Computed values

- Al2Cd2SiGeO8F2 in #5, uniaxial [010] strain of -1.6%: DFT-r2SCAN E(ε) − E(0) 2.251 meV per atom, tension-positive uniaxial stress -4.128 GPa
- Cr3Mo2C2 in #12, ε = +2.4% along [100], all other strain components zero: DFT-HSE06 E(ε) − E(0) 8.965 meV per atom, tension-positive uniaxial stress 11.61 GPa
- Al3In4P5As2 in #160, uniaxial [11-20] strain of +1%: DFT-r2SCAN E(ε) − E(0) 0.758 meV per atom, tension-positive uniaxial stress 1.005 GPa
- AlSe (aluminium monoselenide), sheet, biaxial in-plane strain ε = -2%: DFT-r2SCAN E(ε) − E(0) 8.266 meV per atom, average in-plane stress (tensile positive) -2.228 N/m
- PbCdSe2 in P63mc, -4.5% uniaxial strain along [11-20]: PET-OMAD-S (machine-learned potential) E(ε) − E(0) 5.920 meV per atom, tension-positive uniaxial stress -1.467 GPa
- zircon-type yttrium vanadate, biaxially strained by -2% in the (100) plane: DFT-PBEsol (remark: doubtful: two programs disagree under PBEsol) E(ε) − E(0) 11.89 meV per atom
- MgFe2MnN in #123, +2% (001) biaxial strain, out-of-plane dimension fixed: DFT (LDA) E(ε) − E(0) 11.94 meV per atom, ⟨σ∥⟩ (tension positive) 8.560 GPa
- TaLa2LiO6 in #14, +2.4% shear deformation between [100] and [010]: TM E(ε) − E(0) 1.336 meV per atom, shear stress component 1.288 GPa
- D019 trititanium aluminide, biaxially strained by +0.5% in the (11-20) plane: DFT-PBEsol E(ε) − E(0) 0.542 meV per atom, ⟨σ∥⟩ (tension positive) 1.102 GPa
- PdAg2Se in Cmcm, -2.25% biaxial strain in the (001) plane, other dimensions held: PET-OMAD-S (machine-learned potential) E(ε) − E(0) 13.62 meV per atom, ⟨σ∥⟩ (tension positive) -5.886 GPa
- EuGe2-type barium silicide, biaxially strained by -0.75% in the (11-20) plane: PET-OMat-S (machine-learned potential) E(ε) − E(0) 0.833 meV per atom, ⟨σ∥⟩ (tension positive) -0.679 GPa
- Ti4Mo3 in Cm, -2% biaxial strain in the (010) plane: PET-MAD-S 1.6 (machine-learned potential) E(ε) − E(0) 7.919 meV per atom, ⟨σ∥⟩ (tension positive) -3.904 GPa